Computed values

## a-Ta0.59Nb0.23Al0.18
r²SCAN results
remark: a learned potential made the glass; some cells are partly ordered
Kubo-Greenwood dc resistivity at room temperature: 149 uOhm cm

## melt-quenched amorphous W0.72Y0.15N0.13
r²SCAN results
remark: a learned potential made the glass; the alloy has partly unmixed
Kubo-Greenwood dc resistivity at room temperature: 197 uOhm cm

## amorphous N42W41Si17
r²SCAN results
remark: a learned potential made the glass
Kubo-Greenwood dc resistivity at room temperature: 532 uOhm cm

## a-Mg0.56Cu0.23P0.21
r²SCAN results
remark: a learned potential made the glass; the alloy has partly unmixed
Kubo-Greenwood dc resistivity at room temperature: 372 uOhm cm